Simulation summary

Calculations on the (Y_Zr + H_i) complex in hafnium zirconate [Pc, no. 7] (ordered alloy, lowest-energy configuration for each charge state) with HSE (remark: not checked against measurements) yield a change in defect formation energy at -1.5% volumetric strain under hydrostatic deformation, charge state 0 of 155 meV, a change in defect formation energy at +1.5% volumetric strain under hydrostatic deformation, charge state 0 of -150 meV, a formation enthalpy change of the defect in charge state 0 with -2% equibiaxial strain in the (001) plane of 264 meV, a formation enthalpy change of the defect in charge state 0 with +2% equibiaxial strain in the (001) plane of -232 meV, a formation energy relative to the unstrained crystal at -1% strain under [100] uniaxial stress, defect charge 0 of 39 meV and a formation energy relative to the unstrained crystal at +1% strain under [100] uniaxial stress, defect charge 0 of -34 meV.

Calculations on the (Mg_Si + H_i) complex in beta-trisilicon tetranitride [P6_3/m, no. 176] (lowest-energy structure taken separately for each charge) with HSE (remark: not checked against measurements) yield a shift of the defect formation energy on -1.5% hydrostatic volume change, q = -1, Fermi level pinned at the valence band maximum of 260 meV, a shift of the defect formation energy on +1.5% hydrostatic volume change, q = -1, Fermi level pinned at the valence band maximum of -262 meV, a formation energy at -2% (001) biaxial strain relative to the unstrained crystal, charge state -1, Fermi level at the valence band maximum of 415 meV, a formation energy at +2% (001) biaxial strain relative to the unstrained crystal, charge state -1, Fermi level at the valence band maximum of -495 meV, an E_form(ε = -1%) − E_form(ε = 0), uniaxial σ ∥ [100], q = -1, E_F = E_V, lowest-energy orientation of 11 meV and an E_form(ε = +1%) − E_form(ε = 0), uniaxial σ ∥ [100], q = -1, E_F = E_V, lowest-energy orientation of -105 meV.

With HSE, we obtain for the (Hf_Y + N_O) complex in bixbyite yttrium sesquioxide (lowest-energy structure taken separately for each charge) (remark: the supercell may bias an open shell's anisotropy; unreliable, as a carrier is only weakly bound; not checked against measurements) a shift of the defect formation energy on -1.5% hydrostatic volume change, q = -1, Fermi level pinned at the valence band maximum of -30 meV, a shift of the defect formation energy on +1.5% hydrostatic volume change, q = -1, Fermi level pinned at the valence band maximum of 29 meV, a strain-induced change in formation energy of the defect in charge state -1 with the Fermi level at the valence band maximum, most favourable orientation, (001) biaxial strain of -2% of -76 meV, a strain-induced change in formation energy of the defect in charge state -1 with the Fermi level at the valence band maximum, most favourable orientation, (001) biaxial strain of +2% of -16 meV, an E_form(ε = -1%) − E_form(ε = 0), uniaxial σ ∥ [110], q = -1, E_F = E_V, lowest-energy orientation of -34 meV and an E_form(ε = +1%) − E_form(ε = 0), uniaxial σ ∥ [110], q = -1, E_F = E_V, lowest-energy orientation of -14 meV.

With HSE, we obtain for the (Ge_Al + Zr_Al) complex in w-aluminium nitride (lowest-energy structure taken separately for each charge) (remark: not checked against measurements) a change in defect formation energy at -1.5% volumetric strain under hydrostatic deformation, charge state 0 of 299 meV, a change in defect formation energy at +1.5% volumetric strain under hydrostatic deformation, charge state 0 of -293 meV, a formation enthalpy change of the defect in charge state 0 with -2% equibiaxial strain in the (001) plane of 493 meV, a formation enthalpy change of the defect in charge state 0 with +2% equibiaxial strain in the (001) plane of -518 meV, a change in defect formation energy at -1% strain under uniaxial stress along [100] for charge state 0, most favorable orientation of 78 meV and a change in defect formation energy at +1% strain under uniaxial stress along [100] for charge state 0, most favorable orientation of -107 meV.